Calculations on the intrinsic stacking fault (ISF) on (111) in GaSb in F-43m (under 2% tensile biaxial strain in the plane) with HSE06 on r2SCAN geometries (remark: not checked against measurements; the cell has little or no gap) yield a planar fault energy of 54.2 mJ/m².
Calculations on the four-layer hexagonal inclusion on (111) in Al in Fm-3m (both faces together) with LDA on r2SCAN geometries (remark: not checked against measurements) yield a planar fault energy of 297 mJ/m².
With PBEsol on r2SCAN geometries, we obtain for the antiphase boundary on (110) in CoAl in Pm-3m (with a shift of 1/2[1-11], after sliding sideways from the ideal structure, under 3% compressive strain along the plane's normal, counting the work against that constant stress) (remark: the same calculation in r2SCAN missed its lab check) a planar fault energy of 1292 mJ/m².
With r2SCAN with an RPA correction, we obtain for the intrinsic stacking fault (ISF) on (111) in GaAs in F-43m a planar fault energy of 46.7 mJ/m².
Calculations on the (0001) I2 intrinsic stacking fault in BN in P6<sub>3</sub>mc with r2SCAN with an RPA correction yield a planar fault energy of -237 mJ/m².
Calculations on the coherent twin interface on the (111) plane in ZnS in F-43m (a rotation twin, under 3% compressive strain along the plane's normal, counting the work against that constant stress) with LDA on r2SCAN geometries (remark: not checked against measurements) yield a planar fault energy of 12.8 mJ/m².
Calculations on the four-layer hexagonal inclusion on (111) in GaN in F-43m (both faces together) with r2SCAN meta-GGA (remark: not checked against measurements) yield a planar fault energy of -102 mJ/m² and an unrelaxed fault energy of -101 mJ/m².
With PBEsol on r2SCAN geometries, we obtain for the coherent twin boundary on (111) in Al3Sc in Pm-3m (under 2% compressive biaxial strain in the plane) (remark: not checked against measurements) a planar fault energy of 110 mJ/m².
With HSE06 on r2SCAN geometries, we obtain for the (111) coherent twin boundary with a cation twin plane in PbTe in Fm-3m (remark: not checked against measurements) a planar fault energy of 205 mJ/m².
With HSE06 on r2SCAN geometries, we obtain for the inclusion of four cubically stacked layers on (0001) in SiC in P63mc (both faces together) (remark: not checked against measurements) a planar fault energy of -46.2 mJ/m².
Calculations on the antiphase domain boundary on (112) in CuZn in Pm-3m (with a shift of 1/2[11-1]) with PBEsol on r2SCAN geometries (remark: the same calculation in r2SCAN missed its lab check) yield a planar fault energy of 120 mJ/m².
With r2SCAN meta-GGA, we obtain for the antiphase domain boundary on (110) in BAs in F-43m (after sliding sideways from the ideal structure, under 3% compressive strain along the plane's normal, counting the work against that constant stress) (remark: not checked against measurements) a planar fault energy of 314 mJ/m².
With PBEsol on r2SCAN geometries, we obtain for the intrinsic stacking fault (ISF) on (111) in InSb in F-43m (under 3% tensile strain along the plane's normal, counting the work against that constant stress) (remark: not checked against measurements) a planar fault energy of 29.5 mJ/m².
Calculations on the (0001) I2 intrinsic stacking fault in Ti in P6<sub>3</sub>/mmc (under 3% tensile strain along the plane's normal, counting the work against that constant stress) with RPBE on r2SCAN geometries (remark: not checked against measurements) yield a planar fault energy of 255 mJ/m².
With LDA on r2SCAN geometries, we obtain for the cubic stacking band of 4 layers on (0001) in GaP in P6<sub>3</sub>mc (both faces together) (remark: not checked against measurements) a planar fault energy of -93.9 mJ/m².
Calculations on random fcc Au<sub>0.917</sub>In<sub>0.083</sub> alloy with an intrinsic stacking fault on (111) (without segregation) with PBEsol on r2SCAN geometries (remark: the same calculation in r2SCAN missed its lab check) yield a planar fault energy of -13.8 mJ/m².